Calculated properties

- a free-standing (011) film of 8 cation layers cut from polar orthorhombic (Pca21) Hf0.5Zr0.5O2, polar axis c, Hf and Zr in alternate planes, with 2 × (OH⁻ added on the positive face and H⁺ added on the negative face) per 37 Å² cell: HSE06 on r2SCAN+rVV10 geometries (remark: not checked against measurements; includes the effect of the field from its faces' net charge; the bare film is only metastable; it may have no barrier to the lower form; only metastable) energy change from the bare film (per pair of charges put on the faces, taking up H2O, negative if favorable) -1.334 eV
- sphalerite-structure ZnO:(Na,Sc) with 25 at.% Na and 25 at.% Sc relative to all cations, zero external stress, random alloy modelled by one Zn₂₄Na₁₂Sc₁₂O₄₈ SQS: HSE06 on r2SCAN+rVV10 geometries (remark: this method missed its lab check) calculated band gap (counting any defect levels) 2.5 eV
- atomic Cl adsorbed on Ru/Si-terminated CsCl-type RuSi(110) precovered with 8.2 Cl per nm², 0.97 nm² cell: r2SCAN+rVV10//rev-vdW-DF2 (remark: the same calculation in rev-vdW-DF2 missed its lab check on clean surfaces; the surface itself rearranges; the layer rearranges into a higher form than its reference, and a lower one may exist; the layer has a lower arrangement that the search missed; the search may have missed a lower arrangement of the layer) adsorption energy (negative if bound) -2.30 eV, change in adsorption energy from the clean surface (positive if weaker) 0.77 eV
- Ga-Zn-O in the amorphous phase (Ga:Zn at. ratio 1:1), Zn atom (with a share of the trapped electrons; neighbours O at 1.85 and 2.36 Å; nearest metal Ga at 2.39 Å; 1.89 Å from the defect) at an O vacancy (charge 0; the missing O was bonded to 2 Ga and 1 Zn; nearest metals Ga at 1.7 Å, Zn at 1.9 Å, Ga at 2.9 Å, Ga at 3.0 Å and Ga at 3.6 Å): r2SCAN ΔSCF (remark: not checked against measurements; a learned potential made the glass; includes a lasting rearrangement of the glass) core-level Zn 2p binding-energy shift (relative to its element's mean in the defect-free film) 0.78 eV
- 4H-SiC, complex formed by antisite C on the Si sublattice and a vacancy on the Si sublattice, Si h site and Si k site, spin polarization 2 μB at q=0, 3 μB at q=-1, metastable atomic arrangement at q=0: r²SCAN (remark: may be a broken-symmetry spin state; the spin is unsure; such values missed their lab check) relaxation energy (charge 0, from the geometry of charge -1) 0.22 eV, Huang Rhys factor (charge 0, from the geometry of charge -1) 3.0, effective phonon energy (charge 0, along the 0/-1 configuration coordinate) 56 meV, relaxation energy (charge -1, from the geometry of charge 0) 0.22 eV, Huang Rhys factor (charge -1, from the geometry of charge 0) 3.0, effective phonon energy (charge -1, along the 0/-1 configuration coordinate) 56 meV
- subsurface sulfur occupying an interstitial position in W(110), S: 1.8 at./nm², strongest-binding site 2.15–4.3 Å deep: rev-vdW-DF2 (remark: metastable, as a structure with a displaced host atom lies over 1 eV lower) largest displacement of a host atom 0.52 Å, strain energy of the host lattice 4.57 eV
- Ni2Si in Pnma, Ge on Ni's site, the lowest of the inequivalent sites, rich limits set by the pure elements or spontaneous vacancies, ignoring other compounds: RPBE on r2SCAN geometries (remark: not checked against measurements) solution energy (Ni-rich, Ge from bulk Ge) 2.47 eV, solution energy (Si-rich, Ge from bulk Ge) 1.70 eV
- amorphous phase of In-Ga-Zn-O with 10:1:1 cation stoichiometry, In atom (with a share of the trapped electrons; neighbours O at 2.16, 2.18 and 2.19 Å; nearest metal In at 3.20 Å; 1.82 Å from the defect) at an O vacancy (charge 0; the missing O was bonded to 4 In; nearest metals In at 1.8 Å, In at 2.0 Å, In at 2.4 Å, In at 2.7 Å and In at 3.9 Å): HSE06 on r2SCAN geometries (remark: such values missed their lab check, which had only other elements; a learned potential made the glass) quadrupole coupling C_Q of ¹¹⁵In -328 MHz, field-gradient asymmetry η 0.49
- SiHBr₃* dissociation to SiBr₃* + H* over Si-terminated HfSi(210) (lattice constants b < c < a): harmonic transition-state theory on optB88-vdW//rev-vdW-DF2 (remark: the same calculation in rev-vdW-DF2 missed its lab check on barriers; it probably has a faster way to split) log10 of the forward rate constant in s⁻¹ (200 °C) 12.4, log10 of the forward rate constant in s⁻¹ (300 °C) 12.4, log10 of the forward rate constant in s⁻¹ (400 °C) 12.4, log10 of the backward rate constant in s⁻¹ (300 °C, per site at unit coverages) 8.3, log10 of the reaction probability per collision from the gas (300 °C) 0.0
- third intermediate in the aqueous cleavage of the Si-O bond of Si(CF3)(OH)2-OSiH3 (a cluster model of a low-k film or a silane's monolayer) by water, 3 further explicit waters, in pure water, associative path; at this point: adduct: B3LYP-D4/C-PCM Si-O distance (bond to the leaving group) 1.929 Å
- Janus monolayer of SnS-type Pb₂STe with the PbS half above and the PbTe half below, with no polar displacement, on the polar form's lattice: PBEsol (remark: not checked against measurements) energy relative to the polar form 47.73 meV per 4-atom cell
- amorphous form of Ga₂O₃, H atom (of a hydroxyl; nearest O at 0.992 and 1.70 Å; its O has Ga at 1.96 Å (which has 5 O), Ga at 2.05 Å (6 O), Ga at 2.14 Å (5 O)) at interstitial H (charge +1; as a hydroxyl; nearest metals Ga at 2.4 Å, Ga at 2.4 Å, Ga at 2.5 Å, Ga at 2.5 Å and Ga at 2.6 Å): LAK on r2SCAN geometries (remark: such values missed their lab check, which had only other elements; a learned potential made the glass) quadrupole coupling C_Q of ²H 0.204 MHz, field-gradient asymmetry η 0.04
- ZnF₂ (110) with one ZnF₂ unit added, ligand transfer F* + Al(CH3)3 → CH3* + AlF(CH3)2, which hands CH3 to the added Zn atom (originally bonded to 5 F), in-plane supercell area: 1.65 nm2: r2SCAN+rVV10 (remark: this method missed its lab check on barriers; a surface atom is also pulled from its site; no saddle was found; the barrier from the intact adsorbed state is unknown) activation barrier (from the start of the path) 0.00 eV, overall barrier (largest rise from any state to a later one, desorption included) 2.23 eV
- reaction SiH₂Cl₂* → SiHCl₂* + H* on Si-terminated TaSi₂(101̄2) precovered with 3.9 N(CH₃)₂ per nm², periodic surface cell of 1.53 square nanometres: RPBE//rev-vdW-DF2 (remark: an adsorbed state may be short-lived; it may split as it lands; the layer rearranges into a higher form than its reference, and a lower one may exist; getting through the layer probably has a higher barrier; the reactant is unbound in this method, so this means little) activation barrier from the adsorbed reactant 1.02 eV
- bare Ru(0001) surface, band of the rock of CH3 bonded to O (2 modes per cell) at the reacting site before the step OMe* → H2C=O* + H* (earlier: OMe is adsorbed alone), slab model with a cell area of 1.0 nm²: rev-vdW-DF2 (remark: not checked against measurements) infrared intensity (per cell, field normal to the surface) 0.0 km/mol
- tetragonal P42/nmc ZrO₂ with Ga and V substituting 9.38% and 9.38% of the cations, respectively, zero external stress, random alloy modelled by one Zr₂₆Ga₃V₃O₆₄ SQS: HSE06 (remark: not checked against measurements; the tetragonal cell is distorted, and is tetragonal only on average) shortest edge of the pseudocubic cell 5.038 Å, middle edge of the pseudocubic cell 5.063 Å, longest edge of the pseudocubic cell 5.297 Å
- oxygen-vacancy–nitrogen complex near the interface of an amorphous La₂O₃ film on amorphous SiO₂, a-La₂O₃ side of interface 1, d = 1.8 Å: HSE06 (remark: one site in one model) net spin moment (charge state -1) 0.00 μB, length of the N atom's shortest bond, to La (charge state -1) 2.273 Å, intrinsic atomic orbital (IAO) charge of the N atom (charge state -1) -0.79 e
- hydroxylated m-HfO₂(1̄11) surface with 2.3 nm⁻² terminal and 2.3 nm⁻² bridging OH, reaction O-H* + O-SiCl3* → (O)2SiCl2* + HCl (later ligand exchange; following O-H* + SiCl4 → O-SiCl3* + HCl; the grafted Si is bonded to two O of the surface), computational cell spanning 1.31 nm^2: RPBE//r2SCAN+rVV10 (remark: not checked against measurements; other bonds change too) reaction energy (to the separated products) 0.63 eV, reaction energy (to the adsorbed products, before desorption) 0.71 eV, desorption energy of the gaseous product -0.07 eV
- WSe₂, selenium recoil atom, 2H, bonded to 3 W, 150-atom periodic cell, 0 K, lattice optimised with r2SCAN+rVV10, PKA direction about 3° off a bond, pointed at that neighbour, 3° from the closest bond, 46° off the c axis, path 0.1 Å from the W atom lying 2.5 Å ahead, ER = 35.7 eV (single run): r2SCAN molecular dynamics distance of the struck atom from its site (at 692.94 fs) 0.40 Å, distance of the struck atom from its site (at 1040.77 fs) 0.66 Å
- InP in F4̄3m, O substituting for P at the P core of a 30° Shockley partial, Burgers vector 1/6⟨112⟩, line along ⟨110⟩, glide plane (111), core structure: glide set, with its core atoms paired along the line, one defect per 16.7 Å of line: r²SCAN (remark: this method missed its lab check in Si; includes the potential of a charged line, which depends on the cell) binding energy to the dislocation (positive if they attract, Fermi level at mid-gap, charge -1 at the core and +1 in the bulk) 1.03 eV, binding energy to the dislocation (positive if they attract, charge +1) 0.49 eV
- TaN in P-62m, Os migration by the interstitial mechanism: r²SCAN Bader charge of Os (in the lowest state) -1.36 e, magnetic moment of Os (in the lowest state) 0 μB, relaxation volume (in the lowest state) 23.2 Å³, shortest Os-N distance (in the lowest state) 2.24 Å, shortest Os-Ta distance (in the lowest state) 2.25 Å
- RhSi in Pnma, freestanding (010) thin film (t = 0.93 nm), thickness of 6 atomic planes: r²SCAN (remark: not checked against measurements) excess energy over the bulk crystal (0 K) 0.343 eV/atom, excess energy per nominal surface area (0 K) 1.86 J/m²
- uncovered monoclinic ZrO₂ (001), etch step ClF3(g) → ClF (near the surface, with no covalent bond to it) + 2 F (each on 2 Zr), with the surface's O-Zr and O-O formed (ClF3 breaking its Cl-F bond), in-plane supercell area: 1.07 nm2: r2SCAN+rVV10 (remark: not checked against measurements; no saddle was found; the surface is metastable, as it has a lower form) activation barrier (from the start of the path) 0.00 eV
- α-cristobalite SiO2(101) with 4.9 single silanols per nm², band of the Hf-Cl stretch of Cl bonded to Hf (the higher in wavenumber of 2 such; one mode per cell) at the reacting site after the step Ge-O-H* + HfCl4 → Ge-O-HfCl3* + HCl (earlier: GeCl4 binds at O-H and loses Cl as HCl, then H2O replaces the grafted group's Cl with OH, releasing HCl (three times)), 1.6 nm² cell: PBEsol (remark: not checked against measurements; the product may have lower forms; less sure, as it couples to atoms that were held) infrared intensity (per cell, field normal to the surface) 34 km/mol
- gaseous AsH2(OH), name: hydroxyarsine: binary-encounter-Bethe (BEB) theory on G0W0 levels//ωB97X-D3(BJ) (remark: this method missed its lab check) peak total electron-impact ionization cross section 6.67 Å²
- Si(100)-(2×1), with one H on each dimer atom, surface Si atom (bonded to 3 Si, and to C of the adsorbate; level with the adsorbate-free surface's top heavy atom) beside the adsorbed product of the step Si-H* + CoCp2 → Si-C5H5* + CoH(C5H5), coverage 0.85 per nm²: HSE06 ΔSCF on r2SCAN+rVV10 geometries (remark: the product may have lower forms) core-level Si 2p3/2 binding energy (from the vacuum level of the adsorbate-free surface, calibrated to one measured line) 104.31 eV, core-level Si 2p3/2 binding-energy shift (relative to the substrate's own line) 0.40 eV
- α-Al₂O₃, complex formed by a F-for-O substitution and a Mg-for-Al substitution, charge -1, spin 1/2, about C1 symmetry, nucleus: Al with 5 O at 1.83 to 2.04 Å, with the most spin: HSE06 (remark: this charge is never the stable one) quadrupole coupling eQVzz/h of ²⁷Al -7.68 MHz, field-gradient asymmetry η 0.31, net spin on the atom (in its Voronoi cell) 0.292 electrons, net s spin on the atom (in its PAW sphere) 0.084 electrons, net p spin on the atom (in its PAW sphere) 0.065 electrons, net d spin on the atom (in its PAW sphere) 0.016 electrons
- the reaction AlH2(CH3)* → AlH2* + CH3* on Al/Ru-terminated RuAl(110): r2SCAN+rVV10//rev-vdW-DF2 (remark: the same calculation in rev-vdW-DF2 missed its lab check; the barrier may be far too high, as the path may not begin at the reactant's lowest pose; no saddle, as the path falls straight to the products; the slab's lower magnetic state isn't used) energy of the proposed path's top relative to the gas-phase reactant -3.10 eV
- sphalerite-structure AlN:(Ga,Lu) with 8.33 at.% Ga and 8.33 at.% Lu relative to all cations, zero external stress, random alloy modelled by one Al₄₀Ga₄Lu₄N₄₈ SQS: r2SCAN+rVV10 (remark: not checked against measurements) lattice constant a 4.436 Å
- Ga-Zn-O in the amorphous phase (Ga:Zn at. ratio 1:5), Zn atom (bonded to 4 O; 3.84 Å from the defect) at interstitial H (charge +1; as a hydroxyl; nearest metals Zn at 2.3 Å, Zn at 2.4 Å, Zn at 2.4 Å, Ga at 2.6 Å and Zn at 3.1 Å): HSE06 on r2SCAN geometries (remark: such values missed their lab check; a learned potential made the glass; includes a lasting rearrangement of the glass) quadrupole coupling C_Q of ⁶⁷Zn 18.1 MHz
- wurtzite GaN in P63mc, Be on Ga's site next to P on N's site, charge 0, spin 1/2, about Cs symmetry, nucleus: Ga with 3 N at 1.92 to 1.94 Å and 1 P at 2.24 Å, 2.24 Å from the atom with the most spin, mean of 2 alike: PBEsol on HSE06 geometries (remark: the isotropic part lacks core polarization) isotropic ⁶⁹Ga hyperfine coupling a -26.3 MHz, axial ⁶⁹Ga hyperfine coupling b (A∥ = a + 2b) 3.80 MHz
- B1 MgO, Hg-for-Mg substitution, total spin moment of 0 μB in the 0 charge state and 1 μB in the -1 charge state: r²SCAN (remark: such barriers missed their lab check, and real ones can be far lower) classical capture barrier from the configuration-coordinate curves (electron capture at charge 0) 0.01 eV, Marcus capture barrier (electron capture at charge 0) 0.02 eV